DFT results

According to r2SCAN+U, perovskite KCoF3 (space group Pm-3m) has a largest atomic magnetic moment of 2.63 μ_B, a saturation magnetisation μ_0M_s of 0.00 T and a lowest energy among non-FM spin configurations, referenced to FM of -45 meV per magnetic atom. In the lab, KCoF3 (Pm-3m) shows an ordered moment of 3.3 μB (perovskite, for Co).
According to r2SCAN+U, Li4Co3O7 (space group P1) has a largest atomic magnetic moment of 1.72 μ_B, a saturation magnetisation μ_0M_s of 0.00 T and a lowest energy among non-FM spin configurations, referenced to FM of -11.8 meV per magnetic atom.
At the r2SCAN meta-GGA level, Mn<sub>5</sub>FeCo<sub>2</sub>As<sub>2</sub> (space group P4<sub>2</sub>/mmc) shows a largest atomic magnetic moment of 3.82 μ_B, a saturation magnetisation μ_0M_s of 0.00 T, a Fermi-level spin polarization magnitude of 0.0 % and a lowest energy among non-FM spin configurations, referenced to FM of -89 meV per magnetic atom.
At the r2SCAN meta-GGA level, BaRu2O6 (space group P-31m) shows a largest atomic magnetic moment of 1.38 μ_B and a saturation magnetisation μ_0M_s of 0.00 T.
At the r2SCAN meta-GGA level, KReCl<sub>4</sub> (space group P4/mmm) shows a largest atomic magnetic moment of 0.69 μ_B, a saturation magnetisation μ_0M_s of 0.00 T and a lowest energy among non-FM spin configurations, referenced to FM of -141 meV per magnetic atom.
According to r2SCAN+U, Cs<sub>2</sub>Ni<sub>2</sub>(TeO<sub>3</sub>)<sub>3</sub> (space group R3m) has a largest atomic magnetic moment of 1.71 μ_B, a saturation magnetisation μ_0M_s of 0.00 T and a lowest energy among non-FM spin configurations, referenced to FM of -4 meV per magnetic atom.
At the r2SCAN+U level, Bi4CuCoO8 (space group P-4) shows a largest atomic magnetic moment of 2.56 μ_B, a saturation magnetisation μ_0M_s of 0.00 T and a lowest energy among non-FM spin configurations, referenced to FM of -3 meV per magnetic atom.
According to r2SCAN meta-GGA, LiFeF4 (space group P2/c) has a largest atomic magnetic moment of 3.94 μ_B, a saturation magnetisation μ_0M_s of 0.00 T and a lowest energy among non-FM spin configurations, referenced to FM of -19 meV per magnetic atom.
At the DFT (PBE) level, FeVO4·H2O (space group P-1) shows a largest atomic magnetic moment of 3.67 μ_B, a saturation magnetisation μ_0M_s of 0.00 T and a lowest energy among non-FM spin configurations, referenced to FM of -46 meV per magnetic atom.
According to r2SCAN+U, Li2MnSiO4 (space group P1) has a largest atomic magnetic moment of 4.04 μ_B, a saturation magnetisation μ_0M_s of 0.00 T and a lowest energy among non-FM spin configurations, referenced to FM of -51 meV per magnetic atom.
At the r2SCAN+U+rVV10 level, LiMnRuCl<sub>6</sub> (space group P312) shows a largest atomic magnetic moment of 4.45 μ_B, a saturation magnetisation μ_0M_s of 0.00 T and a lowest energy among non-FM spin configurations, referenced to FM of -2 meV per magnetic atom.
According to r2SCAN meta-GGA, CsMnScTe<sub>3</sub> (space group Cmcm) has a largest atomic magnetic moment of 4.22 μ_B, a saturation magnetisation μ_0M_s of 0.00 T and a lowest energy among non-FM spin configurations, referenced to FM of -74 meV per magnetic atom.
According to r2SCAN+U, strontium molybdenum trioxide (SrMoO<sub>3</sub>) (space group P2<sub>1</sub>/m) has a largest atomic magnetic moment of 1.06 μ_B, a saturation magnetisation μ_0M_s of 0.00 T and a lowest energy among non-FM spin configurations, referenced to FM of -119 meV per magnetic atom.
At the r2SCAN+U level, LaMnO3 (space group Pnma) shows a largest atomic magnetic moment of 3.51 μ_B, a saturation magnetisation μ_0M_s of 0.77 T, a Fermi-level spin polarization magnitude of 100 % and a lowest energy among non-FM spin configurations, referenced to FM of 93 meV per magnetic atom. Experimentally, it has an ordered moment of 3.9 μB (perovskite, for Mn).
According to r2SCAN meta-GGA, V2Mn4BeAl (space group P4/nmm) has a largest atomic magnetic moment of 3.23 μ_B, a saturation magnetisation μ_0M_s of 0.91 T and a Fermi-level spin polarization magnitude of 15 %.
According to r2SCAN meta-GGA, LiRuF<sub>6</sub> (space group P-31c) has a largest atomic magnetic moment of 1.62 μ_B, a saturation magnetisation μ_0M_s of 0.00 T and a lowest energy among non-FM spin configurations, referenced to FM of -5 meV per magnetic atom.
According to r2SCAN+U, MnMoCl<sub>4</sub> (space group P422) has a largest atomic magnetic moment of 4.39 μ_B and a saturation magnetisation μ_0M_s of 0.00 T.
According to r2SCAN+U, Ag<sub>3</sub>V<sub>2</sub>F<sub>14</sub> (space group C2/m) has a largest atomic magnetic moment of 0.45 μ_B, a saturation magnetisation μ_0M_s of 0.00 T and a lowest energy among non-FM spin configurations, referenced to FM of -5.8 meV per magnetic atom.
According to r2SCAN meta-GGA, YTi<sub>2</sub>Si<sub>2</sub> (space group I4/mmm) has a largest atomic magnetic moment of 0.70 μ_B, a saturation magnetisation μ_0M_s of 0.00 T, a Fermi-level spin polarization magnitude of 0.0 % and a lowest energy among non-FM spin configurations, referenced to FM of -7 meV per magnetic atom.
According to r2SCAN+rVV10, ScIBr (space group P-1) has a largest atomic magnetic moment of 0.61 μ_B, a saturation magnetisation μ_0M_s of 0.00 T and a lowest energy among non-FM spin configurations, referenced to FM of -8 meV per magnetic atom.
At the r2SCAN+U level, NiMn<sub>2</sub>O<sub>6</sub> (space group P4<sub>2</sub>/mnm) shows a largest atomic magnetic moment of 2.47 μ_B, a saturation magnetisation μ_0M_s of 0.00 T and a lowest energy among non-FM spin configurations, referenced to FM of -22 meV per magnetic atom.
At the r2SCAN+U level, Ca<sub>2</sub>MnSbO<sub>6</sub> (space group P-1) shows a largest atomic magnetic moment of 3.36 μ_B, a saturation magnetisation μ_0M_s of 0.40 T and a lowest energy among non-FM spin configurations, referenced to FM of 1 meV per magnetic atom.
According to r2SCAN meta-GGA, Fe<sub>5</sub>O<sub>8</sub> (space group C2/m) has a largest atomic magnetic moment of 3.71 μ_B, a saturation magnetisation μ_0M_s of 0.34 T and a lowest energy among non-FM spin configurations, referenced to FM of -394 meV per magnetic atom.
According to PBE+U, Mn<sub>2</sub>CrTaO<sub>6</sub> (space group R3) has a largest atomic magnetic moment of 4.19 μ_B, a saturation magnetisation μ_0M_s of 0.00 T and a lowest energy among non-FM spin configurations, referenced to FM of -32 meV per magnetic atom.